Simulation summary

r2SCAN predicts that PbSnTe2 in P4/mmm has a volumetric mass density of 7.163 g/cm3, a ⟨dNN⟩ of 3.229 angstrom, a lattice parameter a of 4.567 angstrom, a cell parameter along the c axis of 6.459 angstrom and an average of the 6 shortest interatomic distances from the Te site of 3.229 angstrom.
rVV10 predicts that C3I3N3 in R-3c has a volumetric mass density of 3.965 g/cm3, a ⟨dNN⟩ of 1.602 angstrom, a lattice parameter a of 7.840 angstrom, a cell parameter along the c axis of 21.66 angstrom and an average first-shell bond length around the I site of 2.122 angstrom.
HSE06+D3 gives C6H12Te2 in P-1 a volumetric mass density of 2.380 g/cm3, a ⟨dNN⟩ of 1.206 angstrom, a lattice parameter a of 4.555 angstrom, a cell length b of 10.14 angstrom, a cell parameter along the c axis of 11.47 angstrom and an average first-shell bond length around the Te site of 2.061 angstrom.
r2SCAN predicts that Ti2Si2WC5 in P3m1 has a volumetric mass density of 5.484 g/cm3, a ⟨dNN⟩ of 1.944 angstrom, a lattice parameter a of 3.185 angstrom, a cell parameter along the c axis of 13.64 angstrom and an average of the 4 shortest interatomic distances from the W site of 2.047 angstrom.